DFT results

compound & symmetry & system & functional & result \\
\hline
PtFeCaSr3O8 & Amm2, #38 & - & CHGNet 0.3.0 (machine-learned potential) & volume 13.9 Å³ per atom \\
NiScMg(101) surface & P4/mmm, #123 & 9.1 Å thick & vdW-DF2 & electronic DOS in a window of about ±0.2 eV centered on the Fermi energy 0.814 states/eV per atom \\